Simulation summary

In2GaP3 [Cc] was studied in PBE, where its average nearest-neighbor distance at the 4-coordinate P site equals 2.516 angstrom. AuPTe2O8 [P2] was studied in PBEsol, where its average nearest-neighbor distance at the 4-coordinate P site equals 1.563 angstrom. Within LDA, AlGa3P4 [Cm] is found to have an average nearest-neighbor distance at the 4-coordinate P site of 2.342 angstrom. InAl3P4 [Pm] was studied in r²SCAN, where its average nearest-neighbor distance at the 4-coordinate P site equals 2.416 angstrom.